First-principles data

Au2 S4 Sn1 Zn1 (I-42m) | PBEsol+D3(BJ) | cell volume per atom: 21.7 A^3/atom